Calculated properties

With DFT (PBEsol), we obtain for an isolated Sb adatom at the A-type step (square microfacet) of Re(0001) (remark: not checked against measurements) an adsorption energy at the step foot, relative to the free atom (negative = bound) of -5.754 eV. With RPBE, we obtain for an adsorbed Co monomer at a type-B step (triangular microfacet) on Ni(111) (remark: the same calculation in r2SCAN+rVV10 missed its lab check on metal adatoms; the adatom is metastable, as it's lower once it enters or rearranges the surface) an adsorption energy at the step foot, relative to the free atom (negative = bound) of -3.761 eV. With RPBE, we obtain for a single Pt adatom at a B step (with a triangular microfacet) of Au(111) (remark: the same calculation in r2SCAN+rVV10 missed its lab check on metal adatoms; the adatom is metastable, as it's lower once it enters or rearranges the surface) an adsorption energy at the step foot, relative to the free atom (negative = bound) of -3.871 eV. Calculations on an isolated Mo adatom at the A-type step (square microfacet) of Al(111) with r2SCAN+rVV10 (remark: this method missed its lab check on metal adatoms; the adatom is metastable, as it's lower once it enters or rearranges the surface) yield an adsorption energy at the step foot, relative to the free atom (negative = bound) of -4.140 eV. Calculations on an isolated Hf adatom at a close-packed step edge of W(110) with RPBE (remark: the same calculation in r2SCAN+rVV10 missed its lab check on metal adatoms) yield an adsorption energy at the step foot, relative to the free atom (negative = bound) of -6.675 eV. With DFT (PBEsol), we obtain for an adsorbed Ti monomer at a type-B step (triangular microfacet) on Ru(0001) (remark: the same calculation in r2SCAN+rVV10 missed its lab check on metal adatoms) an adsorption energy at the step foot, relative to the free atom (negative = bound) of -7.105 eV.